{"compound": "non-crystalline SiO2 carrying 4.1 Si-CH3 moieties per nm²", "system": "etch step (*O)3Si(CH3) + H2O(g) → (*O)2Si(CH3)(OH) + *OH (H2O breaking the Si-O back bond), Si site with initial Si-O bond lengths of 1.61, 1.64 and 1.66 Å and Si-C of 1.84 Å, cleavage of the 1.66 Å bond, 1.45 nm² surface cell", "method": "r2SCAN+rVV10", "remark": "one patch of a glass that a learned potential made; one site of one small amorphous model; charges from the smooth valence density", "Σq_Bader (gas-derived atoms, TS) [e]": -0.06}